* hydrogenated silicon-rich silicon nitride (SRN, a-SiN:H, H atomic fraction 13%) represented by Si52N56H16, one H2 molecule, at one cell's bottleneck, in a ring of 6 Si and 4 N atoms, centred 1.81 Å from the nearest atom of the undisturbed glass, closest contact H to N 1.81 Å: PBE0-D3(BJ) on r2SCAN+rVV10 geometries (remark: not checked against measurements; the glass is a bond-switching model) bottleneck energy of the easiest permeation path through the glass, relative to the permeant in vacuum 1.27 eV, diffusion energy barrier ΔE_diff (top of the easiest pathway through the glass, with the lowest-energy site as zero) 1.43 eV